When the point defect Vac_Mg^{0} (site 2 of 2) in MgCdZnSe3 (P3m1) (pure-element reservoirs, 48-atom supercell) is calculated with r2SCAN meta-GGA, the formation energy is 5.33 eV.
When the point defect Vac_C^{0} (next to 4 Si) in Ti2Si3C5 (Imm2) (pure-element reservoirs, 50-atom supercell) is calculated with DFT-LDA (remark: doubtful: it includes the strain energy of another functional's geometry), the formation energy is 2.10 eV.
When a neutral S interstitial in Cd5ZnSTe5 (Pmm2) (24-atom cell, from the pure elements) is calculated with PET-OMat-S (machine-learned potential), the formation energy is 0.93 eV.
We ran DFT (PBEsol) on a neutral In vacancy (site 5 of 5) in In5AlAs2Sb4 (Pmm2) (24-atom cell, from the pure elements) (remark: doubtful) and found that its formation energy is 0.21 eV.